DFT results

HgWSe2 (P-6m2) was studied in r2SCAN+rVV10, where its shear modulus equals 22 GPa and its Young's modulus equals 56 GPa. Mo6IrSi (Pm-3) was studied in DFT-PBEsol, where its shear modulus equals 141 GPa and its Young's modulus equals 364 GPa.